First-principles data

Crystal & Symmetry & System & Method & Remark & Result \\
\hline
reaction Ir(acac)(CO)2* + O* → Ir(acac)(CO)* + CO2* on Ir(111) & - & acac: acetylacetonate & harmonic transition-state theory on r²SCAN+rVV10//rev-vdW-DF2 & the same calculation in rev-vdW-DF2 missed its lab check on barriers; the saddle is only one stage's, and another may be higher; DFT didn't follow the whole path & log10 of the site-normalized forward rate constant in s⁻¹ at unit coverages, 200 °C -4.7; log10 of the site-normalized forward rate constant in s⁻¹ at unit coverages, 300 °C -1.8; log10 of the site-normalized forward rate constant in s⁻¹ at unit coverages, 400 °C 0.2; log10 of the reverse rate coefficient in s⁻¹ per surface site at 300 °C, for unit coverages of the reacting species 3.9 \\
gaseous SiH3SiH & - & name: silylsilylene & ωB97M-V without VV10//ωB97X-D3(BJ) & - & permanent dipole moment 0.31 D \\
hydroxylated α-Al$_{2}$O$_{3}$(0001) slab carrying 15.3 bridging OH groups per square nanometer of surface & - & N atom (bonded to H, and to O of the surface; accepting 2 H bonds from O) of intact adsorbed NH, coverage 0.73 per nm² & r²SCAN ΔSCF on r²SCAN+rVV10 geometries & not checked against measurements; at best metastable, as a reacted form is lower; less sure, as electrons probably drifted into a level that the hole pulls down & XPS chemical shift of N 1s vs. N bonded to 3 H in NH$_{3}$(g) -3.32 eV; screening term in ΔE$_{B}$(N 1s) relative to N bound to 3 H in NH$_{3}$(g) -2.48 eV \\
gas-phase reaction HfCp2Cl2 + SiH3OH → Hf(OSiH3)CpCl2 + CpH & - & second reactant: a molecular model of a lone silanol, in its smallest model; surface modeled: silica & transition-state theory with Eckart tunneling on PBE0-D3(BJ)//ωB97X-D3(BJ) & not checked against measurements; part of the path wasn't followed, so the barrier may be higher & decadic logarithm of the reaction rate constant in cm³ per molecule per second at 100 °C in the high-pressure limit -22.5; decadic logarithm of the reaction rate constant in cm³ per molecule per second at 200 °C in the high-pressure limit -21.0; decadic logarithm of the reaction rate constant in cm³ per molecule per second at 300 °C in the high-pressure limit -20.0; decadic logarithm of the reaction rate constant in cm³ per molecule per second at 400 °C in the high-pressure limit -19.2 \\
4H-silicon carbide & - & Hg$_\text{Si}$ center, on the hexagonal site of Si, net spin 3 μB at charge +1 and 2 μB at charge 0 & r²SCAN & such values missed their lab check & Franck–Condon shift d$_{FC}$ in charge state +1, from the geometry of charge state 0 0.23 eV; Huang–Rhys S of the final charge state +1 after a vertical transition at the geometry of charge state 0 4.8; accepting-mode phonon energy ħΩ for charge state +1, along the +1/0 configuration coordinate 35 meV; Franck–Condon shift d$_{FC}$ in charge state 0, from the geometry of charge state +1 0.25 eV; Huang–Rhys S of the final charge state 0 after a vertical transition at the geometry of charge state +1 4.9; accepting-mode phonon energy ħΩ for charge state 0, along the +1/0 configuration coordinate 38 meV \\
bare monoclinic HfO2(-111) & - & reaction AlMe3 → AlMe2* + Me* (dissociative adsorption), 1.31 nm² cell & r²SCAN+rVV10 & charges from the smooth valence density & total Bader charge of the atoms that came from the gas (at the transition state) 0.26 e; total Bader charge of the atoms that came from the gas (with the products adsorbed) 0.33 e \\
gas-phase reaction LaCp3(thf) → LaCp3 + THF & - & thf: tetrahydrofuran & ωB97M(2)//PBE0-D3(BJ) & not checked against measurements & enthalpy of bond dissociation at 298 K 80.3 kJ mol⁻¹ \\
the aqueous cleavage of the Si-O bond of Si(OSiH3)2(OH)-OSiH3 (a cluster model of SiO2) by HF with acetic acid & - & 3 further explicit waters, etchant at 1 mol/L, its parts already together, associative path & PBE0-D3(BJ)/SMD//B3LYP-D4 & this method missed its lab check; the change with temperature is unreliable & decadic logarithm of the Eyring–Polanyi rate per bond in s⁻¹ at 80 °C with the pre-formed etchant complex at 1 mol dm⁻³ 3.0 \\
vacant O site near the boundary between non-crystalline HfO$_{2}$ and non-crystalline SiO$_{2}$ & - & 2.7 Å into the amorphous HfO2 from interface 1, total charge 0, reaction: the O vacancy + H2 → 2 H on its cations & HSE06 & one path at one site in one model; an end point may not be fully relaxed; more than one step, with one saddle converged; the path dips below its end; not checked against measurements & back-reaction barrier, E$_{b}$,rev 2.75 eV \\
a-SiCN:H with 39 at.% H (modeled as Si$_{36}$N$_{22}$C$_{28}$H$_{54}$) & - & reaction Si-C + H2 → Si-H + H-C of one molecule with one Si-C bond, at one 1.92 Å bond picked for a low transition state, with the attacked Si bonded to 2 N and 2 C, and the leaving C to 1 H and 3 Si at angles of 93°, 102° and 146° to the bond, before the molecule comes & r²SCAN+rVV10 & the glass is a bond-switching model & net Bader charge of the silicon atom under attack 2.87 e; Bader charge on the leaving C atom -2.11 e \\
reaction Mo(PhEt)2* + O* → Mo(cyclo[C(CHCH3)CHCHCHCHCH])(PhEt)* + OH* on Mo(110) precovered with 4.6 O per nm² & - & 1.75 nm² cell, PhEt: ethylbenzene & RPBE//rev-vdW-DF2 & - & transition-state energy relative to the separately adsorbed reactants 1.77 eV \\
6.9 Cl/nm² at the interface of two hcp Ru(10$\bar{1}$0) crystals & - & listed from the bottom up, close-packed rows parallel & r²SCAN & this method missed its lab check; an idealized interface; it has moments that may be an artifact & interface-stack work of separation, weakest plane 1.78 J m-2 \\
gas-phase dissociative electron attachment e⁻ + Ta(NtBu)(NEtMe) → Ta(NEtMe) + NtBu⁻ & - & - & ωB97M-V//ωB97X-D3(BJ) & not checked against measurements & thermochemical threshold at 0 K 5.52 eV \\
aqueous cleavage of the Si-O bond of Si(OH)3-OB(OH)3⁻ (a cluster model of borosilicate glass) by acid hydrolysis with H3O⁺ & - & 3 further explicit waters, etchant at 1 mol/L, associative path & ωB97M-V/SMD//B3LYP-D4 & this method missed its lab check & gas-phase electronic contribution to the activation free energy at 25 °C 56.3 kJ mol⁻¹; continuum solvation contribution to the Gibbs energy of activation at 25 °C 5.4 kJ mol⁻¹; zero-point correction to the Gibbs free energy barrier at 25 °C -2.1 kJ mol⁻¹; thermal enthalpy correction to ΔG‡ (excluding ZPE) at 25 °C -5.1 kJ mol⁻¹; -TΔS term in the Gibbs free energy barrier at 25 °C 10.0 kJ mol⁻¹ \\
thermal ALD of IrAl on Al/Ir-terminated IrAl(110) from Ir(C2H4)2Cp, then Al(N(CH3)2)3, then H2 & - & doses: 10 Pa for 2 s then 100 Pa for 10 s then 100 Pa for 10 s, with 5 s purges & a mean-field microkinetic model on rev-vdW-DF2 (worse than guessing on published processes) & this model missed its lab check; the model has no sink for the precursor's carbon, so any that stays limits growth; no sign that the precursor is stable; rests on which adsorbates are assumed to crowd each other; the precursor may go on decomposing, so the real window may end far lower; the film may be impure & upper edge of the ALD window within the scanned range of 50 to 400 °C 350 °C \\
chromium–gold neutral-atom pair in isolation & - & lowest electronic state found, positive if the Au end is positive & scalar-relativistic r²SCAN & - & dipole moment function μ(R) at R = 0.7 Å -2.67 D; dipole moment function μ(R) at R = 0.8 Å -2.41 D; dipole moment function μ(R) at R = 0.9 Å -2.43 D; dipole moment function μ(R) at R = 1 Å -2.56 D; dipole moment function μ(R) at R = 1.1 Å -2.68 D; dipole moment function μ(R) at R = 1.2 Å -2.78 D \\
Ge on In's site beside a vacancy of Se in free-standing monolayer InSe & - & - & r²SCAN+rVV10 & such values missed their lab check & (2+/+) CTL above the VBM -0.70 eV; (2+/+) CTL below the CBM 2.77 eV; ε(+2/+1) vs. vacuum -6.97 eV; (+/0) CTL above the VBM 0.77 eV; (+/0) CTL below the CBM 1.30 eV; ε(+1/0) vs. vacuum -5.50 eV \\
body-centered cubic vanadium & - & r2SCAN structure & r²SCAN + Boltzmann transport with a constant mean free path & not checked against measurements & Δρ$_{⊥}$/ρ$_{0}$ (orbital, averaged over three axes, Bλ = 100 T·nm) 0.15 %; Δρ$_{⊥}$/ρ$_{0}$ (orbital, averaged over three axes, Bλ = 1000 T·nm) 8.2 %; orbital LMR at B × MFP = 100 T nm (mean of three axes) 0.067 %; orbital LMR at B × MFP = 1000 T nm (mean of three axes) 2.5 % \\
bare Cu(111) surface & - & reaction HfCp(NMe2)3 → Hf(C5H5)(NMe2)2* + NMe2* (HfCp(NMe2)3 = (cyclopentadienyl)tris(dimethylamido)hafnium) at a full inhibitor layer of pivalic acid (bound by tBuCOOH → C5H9O2* + ½ H2; 3.4 per nm²), 1.48 nm² cell & r²SCAN+rVV10 & not checked against measurements; a structure isn't fully relaxed; from a constrained structure, not a true saddle; the inhibitors move aside, over an unknown barrier & transition-state energy relative to the separated reactants 3.11 eV; transition-state energy relative to the adsorbed state 3.73 eV; transition-state destabilization by the inhibitor (positive if raised), inhibited minus uninhibited surface at their respective best sites 3.88 eV \\
ruthenium dioxide (RuO$_{2}$) & P4$_{2}$/mnm, No. 136 & diffusion of interstitial H, at the highest saddle for diffusion in three dimensions, H next to 1 O & r²SCAN & run without spin, though r2SCAN would give the crystal moments & nearest H–O separation 1.00 Å; distance from H to the nearest ideal O lattice site 0.99 Å; H jump distance 2.43 Å \\
reaction Al(dmap)Cl* → AlCl* + dmap* on Al/Ni-terminated NiAl(110) & - & dmap: 1-dimethylamino-2-propoxide & rev-vdW-DF2 & this method missed its lab check; DFT didn't follow the whole path & energy barrier for the surface reaction from the adsorbed initial state 1.21 eV \\
Si2N2O & Cmc21 & vacancy of N, in its lowest form at each charge & r²SCAN & the same atoms are lower as another defect; not checked against measurements & (+/0) CTL above the VBM 2.33 eV; pressure coefficient of ε(+1/0) − E$_{V}$ 30 meV/GPa; ∂(E$_{CBM}$ − ε(+1/0))/∂P 37 meV/GPa \\
polar orthorhombic (Pca21) HfO2 with Be on 3.12% of the cation sites and compensating vacancies on 1.56% of the O sites & - & (001) film at +2% biaxial strain, one quasi-random Hf31BeO63 cell & LDA & not checked against measurements & direction-averaged clamped-strain static permittivity 23.2; static relative permittivity ε$_{r}$ along the film normal at constant strain 23.1; ε$_{∞}$ (mean) 5.06; static relative permittivity ε$_{r}$ along the long axis a at constant strain 20.2; ε$_{b}$ at fixed strain (static) 26.2; clamped static relative permittivity along the polar axis c 23.1 \\
SiO$_{2}$/Si(001) (model 2) & - & Si atom (bonded to 4 O at 1.58 to 1.80 Å; 0.0 Å from the defect's centre; 1.5 Å into the amorphous SiO2 from the interface) at a Si dangling bond (backed by three O) (charge +1; 1.5 Å into the amorphous SiO2 from the interface) in a stack & PBEsol ΔSCF on HSE06 geometries & atoms' shifts narrowly missed their lab check; one small model of the interface; the frozen core made Si's shifts 12% too large in test molecules; includes this model's interface dipole & ΔBE(Si 2p) vs. the interior mean of defect-free Si 4.39 eV; ΔE$_{init}$(Si 2p) relative to the mean binding energy inside the defect-free Si 2.68 eV; final-state contribution to the Si 2p core-level shift relative to the mean line inside defect-free Si 1.71 eV \\